According to HSE06 on r2SCAN geometries, an In atom (with a share of the trapped electrons; neighbours O at 2.08, 2.13, 2.21 and 2.30 Å; nearest metal Zn at 2.96 Å; 1.92 Å from the defect) at an O vacancy (charge 0; the missing O was bonded to 2 In and 2 Zn; nearest metals Zn at 1.7 Å, In at 1.9 Å, In at 2.1 Å, Zn at 2.6 Å and Zn at 3.2 Å) in non-crystalline InGaZnO4 formed by cooling at 270 kelvin per picosecond (remark: such values missed their lab check, which had only other elements; a learned potential made the glass) has a quadrupole coupling C_Q of ¹¹⁵In of 262 MHz and a field-gradient asymmetry η of 0.41. According to LAK on r2SCAN geometries, an In atom (bonded to 6 O; 2.64 Å from the defect) at interstitial H (charge +1; as a hydroxyl; nearest metals In at 2.6 Å, In at 2.6 Å, Ga at 2.7 Å, In at 3.1 Å and Zn at 3.2 Å) in a-In–Ga–Zn–O with cation ratio In:Ga:Zn = 10:1:1 (remark: such values missed their lab check, which had only other elements; a learned potential made the glass; the sign means little, as η is near 1) has a quadrupole coupling C_Q of ¹¹⁵In of 109 MHz.